First-principles data

Formula  Space group  Case  Functional  Remark  Result
NaGaSi2O6 clinopyroxene  -  substitutional Sb on the Si site (Sb_Si), dopant: Sb, 25%  PBEsol+D3  -  total magnetic moment per cell 0.944 Bohr magnetons; maximum site-projected spin moment 0.184 Bohr magnetons
MgSiAs2O8  Amm2  neutral H interstitial, 24-atom cell  r2SCAN meta-GGA  -  total magnetic moment per cell 1 Bohr magnetons; maximum site-projected spin moment 0.225 Bohr magnetons
tetragonal ordered AlAs0.5P0.5  P-4m2  neutral missing P atom (v_P), cell size N_atoms = 32  rSCAN  -  total magnetic moment per cell 1 Bohr magnetons; maximum site-projected spin moment 0.051 Bohr magnetons
rhombohedral Mg2SnGeO6  R3  neutral missing Mg atom (v_Mg) (site 1 of 2), cell size N_atoms = 40  r2SCAN meta-GGA  -  total magnetic moment per cell 2 Bohr magnetons; maximum site-projected spin moment 0.319 Bohr magnetons
In4GaP5  Cm  neutral In vacancy (site 4 of 4), 30-atom cell  DFT-LDA  doubtful  total magnetic moment per cell 0.975 Bohr magnetons
wurtzite InN  P63mc  C substituting for N, 1 in 18  DFT (PBE)  doubtful  total magnetic moment per cell 0.399 Bohr magnetons; maximum site-projected spin moment 0.089 Bohr magnetons
orthorhombic YScInN3  Imm2  substitutional Ti on the In site (Ti_In), (100)-oriented, in-plane biaxial strain of -1%, 1 of 5 sites doped  r2SCAN+rVV10  doubtful: the moment doesn't fit the electron count, so bands are partly filled on this k-mesh  total magnetic moment per cell 0.703 Bohr magnetons; maximum site-projected spin moment 0.338 Bohr magnetons
rhombohedral SiC4  R3m  neutral missing C atom (v_C) (site 7 of 8), cell size N_atoms = 40  DFT (PBE)  doubtful  total magnetic moment per cell 0.376 Bohr magnetons; maximum site-projected spin moment 0.125 Bohr magnetons
Ge2SSe3  C2  Br substituting for Se (site 1 of 2), under +2% of biaxial strain in the (100) plane ({001} on the underlying tetragonal axes), 1 in 18  DFT (PBEsol)  -  total magnetic moment per cell 0.977 Bohr magnetons; maximum site-projected spin moment 0.079 Bohr magnetons
Cd4S3Se  Pmm2  Mn substituting for Cd (next to 4 S), 1 in 16  r2SCAN meta-GGA  -  total magnetic moment per cell 5 Bohr magnetons; maximum site-projected spin moment 4.244 Bohr magnetons
trigonal ordered Al0.5Ga0.5P  P3m1  neutral missing Ga atom (v_Ga) (site 2 of 2), cell size N_atoms = 32  PBE+D3  doubtful: the moment doesn't fit the electron count, so bands are partly filled on this k-mesh  total magnetic moment per cell 1.111 Bohr magnetons; maximum site-projected spin moment 0.473 Bohr magnetons
triclinic InGa3Al2P6  P1  neutral interstitial P (P_i), cell size N_atoms = 24  DFT (PBEsol)  doubtful  total magnetic moment per cell 0.000 Bohr magnetons; maximum site-projected spin moment 0.000 Bohr magnetons
hexagonal CdTe  -  neutral missing Cd atom (v_Cd), cell size N_atoms = 36  DFT (PBE)  doubtful  total magnetic moment per cell 0.454 Bohr magnetons; maximum site-projected spin moment 0.068 Bohr magnetons
MgSiO3  Imm2  Al substituting for Si (site 1 of 2), 16.7% Al  MS2  doubtful  total magnetic moment per cell 1 Bohr magnetons
monoclinic ScAl5N6  C2/m  substitutional S on the N site (S_N) (site 2 of 2), substitution level 1/18  WC  doubtful  total magnetic moment per cell 0.000 Bohr magnetons; maximum site-projected spin moment 0.000 Bohr magnetons
trigonal GeSb4Te4  P-3m1  neutral missing Sb atom (v_Sb) (3-fold site), cell size N_atoms = 36  DFT (PBE)  doubtful: the moment doesn't fit the electron count, so bands are partly filled on this k-mesh  total magnetic moment per cell 1.225 Bohr magnetons; maximum site-projected spin moment 0.110 Bohr magnetons
GaAl2AsSb2  Cm  neutral Sb vacancy, 30-atom cell  r2SCAN meta-GGA  -  total magnetic moment per cell 0.997 Bohr magnetons; maximum site-projected spin moment 0.198 Bohr magnetons
β-Si3N4  -  substitutional B on the Si site (B_Si), dopant: B, 16.7%  DFT (PBEsol)  doubtful: the moment doesn't fit the electron count, so bands are partly filled on this k-mesh  total magnetic moment per cell 0.609 Bohr magnetons; maximum site-projected spin moment 0.171 Bohr magnetons
tetragonal ScGaAlN3  I4mm  substitutional Hg on the Al site (Hg_Al), (001)-oriented, in-plane biaxial strain of -2%, 1 of 5 sites doped  HSE06 hybrid DFT  doubtful  total magnetic moment per cell 1 Bohr magnetons
hexagonal ZrSiC2  P63mc  substitutional Ta on the Zr site (Ta_Zr), substitution level 1/8  DFT (PBE)  doubtful  total magnetic moment per cell 0.162 Bohr magnetons; maximum site-projected spin moment 0.023 Bohr magnetons
monoclinic Sc2InAl2N5  C2/m  substitutional Si on the N site (Si_N) (next to 1 Al, 2 In and 3 Sc), substitution level 1/15  DFT (PBEsol)  doubtful: the moment doesn't fit the electron count, so bands are partly filled on this k-mesh  total magnetic moment per cell 0.552 Bohr magnetons; maximum site-projected spin moment 0.099 Bohr magnetons
α-LiH2N  I-4  C substituting for N, 12.5% C  PBE+D3(BJ)  -  total magnetic moment per cell 1 Bohr magnetons; maximum site-projected spin moment 0.667 Bohr magnetons
tetragonal SiS2  I-42d  As substituting for S, 6.25% As  HSE06@PBE  -  total magnetic moment per cell 1 Bohr magnetons; maximum site-projected spin moment 0.297 Bohr magnetons
ordered InSe0.5S0.5  -  substitutional Sb on the S site (Sb_S) in a sheet, dopant: Sb, 25%  vdW-DF-cx  -  total magnetic moment per cell 0.997 Bohr magnetons; maximum site-projected spin moment 0.322 Bohr magnetons